MnP-type NiSi(010) / one sheet of graphene / MnP-type NiSi(010) junction, listed from the bottom up, matched at 3:16:3 surface cells, strained by up to 1.9%, each crystal's close-packed rows turned from the last one's by 10° then 10°, taking the sheet's zigzag rows
functional: r2SCAN+rVV10
remark: an idealized interface; a lower structure may exist
net Bader charge of the lower NiSi layer normalised by area: 2.6 e/nm²
net Bader charge per area of the graphene: -5.4 e/nm²
Q_Bader/A of the upper NiSi: 2.8 e/nm²

MnP-type NiSi(010) / about 5 Å of melt-quenched TiN / MnP-type NiSi(010) junction, the lowest in energy of 3 small samples, listed from the bottom up, close-packed rows parallel
functional: r²SCAN
remark: a learned potential made the glass; the film has reacted with the leads
net Bader charge of the lower NiSi layer normalised by area: 0.4 e/nm²
net Bader charge per unit area of the TiN: -0.7 e/nm²
Q_Bader/A of the upper NiSi: 0.3 e/nm²

MnP-type NiSi(010) / CsCl-type NiAl(110) junction, listed from the bottom up, matched at 3:8 surface cells, strained by up to 2.8%, each crystal's close-packed rows turned from the last one's by 6°
functional: r²SCAN
remark: an idealized interface; a lower structure may exist
net Bader charge of the lower NiSi layer normalised by area: -2.9 e/nm²
Q_Bader/A of the upper NiAl: 2.9 e/nm²

MnP-type NiSi(010) / C11b MoSi2(110) junction, listed from the bottom up, matched at 5:8 surface cells, strained by up to 2.4%, each crystal's close-packed rows turned from the last one's by 2°
functional: r²SCAN
remark: an idealized interface; a lower structure may exist
net Bader charge of the lower NiSi layer normalised by area: -1.7 e/nm²
Q_Bader/A of the upper MoSi2: 1.7 e/nm²